1. Th₂PtAu₃ [P6̄m2, no. 187], on the lattice of Th2CoAu3: r²SCAN average distance from each atom to its closest neighbor 2.852 angstrom, avg. NN distance at the Pt site (3 neighbors) 2.685 angstrom
2. HfSiO₄ [Cmmm, no. 65]: GGA-PBE ⟨ε∞⟩ 4.198 [observed: HfSiO4 (phase not stated): electronic permittivity 3.8]
3. eta carbide (Fe₂C), +3% biaxial strain in the (100) plane: WC magnetic moment per atom 1.08 μB/atom [observed: unstrained Fe2C (χ, C2/c): saturation moment per atom 1.17 μB]
4. ordered Mo₀.₇₅W₀.₂₅Se₂ [Pmm2, no. 25]: PBE0 calculated bandgap 1.95 eV
5. Co₃Pt₂Cu₃ [P4mm, no. 99], -3% biaxial strain in the (001) plane: LDA average DOS within approximately ±0.2 eV of the Fermi level 0.874 states/eV per atom, spin polarization near the Fermi level -50.46 %, maximum spin magnetic moment on a single atom 1.593 μ_B
6. GaAl₆As₆Bi [R3m, no. 160]: MACE-MPA-0 (machine-learned potential) C44 25.42 GPa
7. SrLaAuSi3 [Amm2]: r²SCAN (remark: doubtful) average DOS within approximately ±0.4 eV of the Fermi level 0.365 states/eV per atom
8. CuSnTeSe [R3m]: PET-OMat-S (machine-learned potential) bulk modulus B0 58 GPa